ScZr2Ru2 (Cmcm)
functional: DFT (r2SCAN)
imaginary part of the dielectric constant due to interband transitions at 0.5 eV: 51
imaginary part of the dielectric constant due to interband transitions at 0.75 eV: 34
imaginary part of the dielectric constant due to interband transitions at 1 eV: 31
imaginary part of the dielectric constant due to interband transitions at 1.25 eV: 33
imaginary part of the dielectric constant due to interband transitions at 1.5 eV: 31
imaginary part of the dielectric constant due to interband transitions at 2 eV: 23

Sc2CuGa (Fm-3m)
functional: DFT (r2SCAN)
imaginary part of the dielectric constant due to interband transitions at 0.5 eV: 76
imaginary part of the dielectric constant due to interband transitions at 0.75 eV: 29
imaginary part of the dielectric constant due to interband transitions at 1 eV: 11
imaginary part of the dielectric constant due to interband transitions at 1.25 eV: 15
imaginary part of the dielectric constant due to interband transitions at 1.5 eV: 17
imaginary part of the dielectric constant due to interband transitions at 2 eV: 15

SrCu2Ga (Pmmn)
functional: DFT (r2SCAN)
imaginary part of the dielectric constant due to interband transitions at 3 eV: 4.3
imaginary part of the dielectric constant due to interband transitions at 5 eV: 5.5

BaZn5 (P6/mmm)
functional: DFT (r2SCAN)
imaginary part of the dielectric constant due to interband transitions at 0.5 eV: 43
imaginary part of the dielectric constant due to interband transitions at 0.75 eV: 47
imaginary part of the dielectric constant due to interband transitions at 1 eV: 35
imaginary part of the dielectric constant due to interband transitions at 1.25 eV: 33
imaginary part of the dielectric constant due to interband transitions at 1.5 eV: 26
imaginary part of the dielectric constant due to interband transitions at 2 eV: 28

Ni3Pt2 (I4/mmm)
functional: DFT (r2SCAN)
imaginary part of the dielectric constant due to interband transitions at 3 eV: 11
imaginary part of the dielectric constant due to interband transitions at 5 eV: 5.3

SrCuZnGa2 (I-4m2)
functional: DFT (r2SCAN)
imaginary part of the dielectric constant due to interband transitions at 0.5 eV: 56
imaginary part of the dielectric constant due to interband transitions at 0.75 eV: 27
imaginary part of the dielectric constant due to interband transitions at 1 eV: 16
imaginary part of the dielectric constant due to interband transitions at 1.25 eV: 16
imaginary part of the dielectric constant due to interband transitions at 1.5 eV: 15
imaginary part of the dielectric constant due to interband transitions at 2 eV: 13

RbNaPdSb2 (Cmcm)
functional: r2SCAN+rVV10
imaginary part of the dielectric constant due to interband transitions at 0.5 eV: 1.9
imaginary part of the dielectric constant due to interband transitions at 0.75 eV: 16
imaginary part of the dielectric constant due to interband transitions at 1 eV: 14
imaginary part of the dielectric constant due to interband transitions at 1.25 eV: 20
imaginary part of the dielectric constant due to interband transitions at 1.5 eV: 16
imaginary part of the dielectric constant due to interband transitions at 2 eV: 19

ScZr2Cu4Si4 (Immm)
functional: DFT (r2SCAN)
imaginary part of the dielectric constant due to interband transitions at 0.5 eV: 49
imaginary part of the dielectric constant due to interband transitions at 0.75 eV: 21
imaginary part of the dielectric constant due to interband transitions at 1 eV: 18
imaginary part of the dielectric constant due to interband transitions at 1.25 eV: 18
imaginary part of the dielectric constant due to interband transitions at 1.5 eV: 21
imaginary part of the dielectric constant due to interband transitions at 2 eV: 22

Y2AuAs (Cmcm)
functional: DFT (r2SCAN)
imaginary part of the dielectric constant due to interband transitions at 3 eV: 9.4
imaginary part of the dielectric constant due to interband transitions at 5 eV: 7.7

Ir2TaSi (Cmcm)
functional: DFT (r2SCAN)
imaginary part of the dielectric constant due to interband transitions at 0.5 eV: 18
imaginary part of the dielectric constant due to interband transitions at 0.75 eV: 19
imaginary part of the dielectric constant due to interband transitions at 1 eV: 22
imaginary part of the dielectric constant due to interband transitions at 1.25 eV: 22
imaginary part of the dielectric constant due to interband transitions at 1.5 eV: 20
imaginary part of the dielectric constant due to interband transitions at 2 eV: 28

LaRuGeF (P4/nmm)
functional: DFT (r2SCAN)
imaginary part of the dielectric constant due to interband transitions at 0.5 eV: 1.2
imaginary part of the dielectric constant due to interband transitions at 0.75 eV: 7.7
imaginary part of the dielectric constant due to interband transitions at 1 eV: 17
imaginary part of the dielectric constant due to interband transitions at 1.25 eV: 28
imaginary part of the dielectric constant due to interband transitions at 1.5 eV: 11
imaginary part of the dielectric constant due to interband transitions at 2 eV: 14

Ta12Cr (R-3m)
functional: DFT (r2SCAN)
imaginary part of the dielectric constant due to interband transitions at 3 eV: 18
imaginary part of the dielectric constant due to interband transitions at 5 eV: 11

Ca3Ag3Ga8 (Immm)
functional: DFT (r2SCAN)
imaginary part of the dielectric constant due to interband transitions at 3 eV: 18
imaginary part of the dielectric constant due to interband transitions at 5 eV: 4.7

MoMnCo (Imma)
functional: DFT (r2SCAN)
imaginary part of the dielectric constant due to interband transitions at 0.5 eV: 78
imaginary part of the dielectric constant due to interband transitions at 0.75 eV: 61
imaginary part of the dielectric constant due to interband transitions at 1 eV: 57
imaginary part of the dielectric constant due to interband transitions at 1.25 eV: 53
imaginary part of the dielectric constant due to interband transitions at 1.5 eV: 47
imaginary part of the dielectric constant due to interband transitions at 2 eV: 33

Pd2Zn3 (R-3m)
functional: DFT (r2SCAN)
imaginary part of the dielectric constant due to interband transitions at 0.5 eV: 31
imaginary part of the dielectric constant due to interband transitions at 0.75 eV: 41
imaginary part of the dielectric constant due to interband transitions at 1 eV: 32
imaginary part of the dielectric constant due to interband transitions at 1.25 eV: 25
imaginary part of the dielectric constant due to interband transitions at 1.5 eV: 19
imaginary part of the dielectric constant due to interband transitions at 2 eV: 13

Pt3Ga2 (P6_3/mmc)
functional: DFT (r2SCAN)
imaginary part of the dielectric constant due to interband transitions at 0.5 eV: 83
imaginary part of the dielectric constant due to interband transitions at 0.75 eV: 64
imaginary part of the dielectric constant due to interband transitions at 1 eV: 29
imaginary part of the dielectric constant due to interband transitions at 1.25 eV: 21
imaginary part of the dielectric constant due to interband transitions at 1.5 eV: 22
imaginary part of the dielectric constant due to interband transitions at 2 eV: 25

Pd4InSn (C2/m)
functional: DFT (r2SCAN)
imaginary part of the dielectric constant due to interband transitions at 0.5 eV: 35
imaginary part of the dielectric constant due to interband transitions at 0.75 eV: 17
imaginary part of the dielectric constant due to interband transitions at 1 eV: 8.8
imaginary part of the dielectric constant due to interband transitions at 1.25 eV: 6.5
imaginary part of the dielectric constant due to interband transitions at 1.5 eV: 7.3
imaginary part of the dielectric constant due to interband transitions at 2 eV: 8.5

HfNb3Ga2C2 (P3m1)
functional: DFT (r2SCAN)
imaginary part of the dielectric constant due to interband transitions at 3 eV: 18
imaginary part of the dielectric constant due to interband transitions at 5 eV: 11

Mg3In4Bi (C2/m)
functional: DFT (r2SCAN)
imaginary part of the dielectric constant due to interband transitions at 0.5 eV: 155
imaginary part of the dielectric constant due to interband transitions at 0.75 eV: 88
imaginary part of the dielectric constant due to interband transitions at 1 eV: 57
imaginary part of the dielectric constant due to interband transitions at 1.25 eV: 43
imaginary part of the dielectric constant due to interband transitions at 1.5 eV: 37
imaginary part of the dielectric constant due to interband transitions at 2 eV: 19

NiZnGe (F-43m)
functional: DFT (r2SCAN)
imaginary part of the dielectric constant due to interband transitions at 0.5 eV: 25
imaginary part of the dielectric constant due to interband transitions at 0.75 eV: 28
imaginary part of the dielectric constant due to interband transitions at 1 eV: 11
imaginary part of the dielectric constant due to interband transitions at 1.25 eV: 5.7
imaginary part of the dielectric constant due to interband transitions at 1.5 eV: 3.6
imaginary part of the dielectric constant due to interband transitions at 2 eV: 7.9

Ba6ON2F3 (C2/m)
functional: DFT (r2SCAN)
imaginary part of the dielectric constant due to interband transitions at 0.5 eV: 0.32
imaginary part of the dielectric constant due to interband transitions at 0.75 eV: 0.08
imaginary part of the dielectric constant due to interband transitions at 1 eV: 0.04
imaginary part of the dielectric constant due to interband transitions at 1.25 eV: 0.04
imaginary part of the dielectric constant due to interband transitions at 1.5 eV: 0.14
imaginary part of the dielectric constant due to interband transitions at 2 eV: 0.74

YSc4Mg (P4/mmm)
functional: DFT (r2SCAN)
imaginary part of the dielectric constant due to interband transitions at 0.5 eV: 53
imaginary part of the dielectric constant due to interband transitions at 0.75 eV: 34
imaginary part of the dielectric constant due to interband transitions at 1 eV: 28
imaginary part of the dielectric constant due to interband transitions at 1.25 eV: 24
imaginary part of the dielectric constant due to interband transitions at 1.5 eV: 19
imaginary part of the dielectric constant due to interband transitions at 2 eV: 16

Ta2Se (C2/m)
functional: DFT (r2SCAN)
imaginary part of the dielectric constant due to interband transitions at 0.5 eV: 78
imaginary part of the dielectric constant due to interband transitions at 0.75 eV: 52
imaginary part of the dielectric constant due to interband transitions at 1 eV: 36
imaginary part of the dielectric constant due to interband transitions at 1.25 eV: 32
imaginary part of the dielectric constant due to interband transitions at 1.5 eV: 26
imaginary part of the dielectric constant due to interband transitions at 2 eV: 20

CaLaZnSi3 (Fmmm)
functional: DFT (r2SCAN)
imaginary part of the dielectric constant due to interband transitions at 3 eV: 14
imaginary part of the dielectric constant due to interband transitions at 5 eV: 7.8

Ca3Ni3Ga (Cmcm)
functional: DFT (r2SCAN)
imaginary part of the dielectric constant due to interband transitions at 3 eV: 9.1
imaginary part of the dielectric constant due to interband transitions at 5 eV: 3.4

ScPd2Cu2 (C2/m)
functional: DFT (r2SCAN)
imaginary part of the dielectric constant due to interband transitions at 0.5 eV: 50
imaginary part of the dielectric constant due to interband transitions at 0.75 eV: 35
imaginary part of the dielectric constant due to interband transitions at 1 eV: 23
imaginary part of the dielectric constant due to interband transitions at 1.25 eV: 18
imaginary part of the dielectric constant due to interband transitions at 1.5 eV: 16
imaginary part of the dielectric constant due to interband transitions at 2 eV: 17

Y4PNSe2 (P2/m)
functional: DFT (r2SCAN)
imaginary part of the dielectric constant due to interband transitions at 3 eV: 5.0
imaginary part of the dielectric constant due to interband transitions at 5 eV: 7.7

Sc2Hf2C3 (C2/m)
functional: DFT (r2SCAN)
imaginary part of the dielectric constant due to interband transitions at 3 eV: 8.3
imaginary part of the dielectric constant due to interband transitions at 5 eV: 7.4

In2Zr3Te6 (C2/m)
functional: r2SCAN+rVV10
imaginary part of the dielectric constant due to interband transitions at 3 eV: 10
imaginary part of the dielectric constant due to interband transitions at 5 eV: 11

MnFe2Sn3 (Cmmm)
functional: DFT (r2SCAN)
imaginary part of the dielectric constant due to interband transitions at 3 eV: 10
imaginary part of the dielectric constant due to interband transitions at 5 eV: 12

MgZr2Rh2 (P4/mbm)
functional: DFT (r2SCAN)
imaginary part of the dielectric constant due to interband transitions at 0.5 eV: 81
imaginary part of the dielectric constant due to interband transitions at 0.75 eV: 40
imaginary part of the dielectric constant due to interband transitions at 1 eV: 32
imaginary part of the dielectric constant due to interband transitions at 1.25 eV: 24
imaginary part of the dielectric constant due to interband transitions at 1.5 eV: 17
imaginary part of the dielectric constant due to interband transitions at 2 eV: 17

Ba4Bi3O11 (Amm2)
functional: DFT (r2SCAN)
imaginary part of the dielectric constant due to interband transitions at 0.5 eV: 0.00
imaginary part of the dielectric constant due to interband transitions at 0.75 eV: 0.00
imaginary part of the dielectric constant due to interband transitions at 1 eV: 0.00
imaginary part of the dielectric constant due to interband transitions at 1.25 eV: 1.6
imaginary part of the dielectric constant due to interband transitions at 1.5 eV: 4.0
imaginary part of the dielectric constant due to interband transitions at 2 eV: 2.4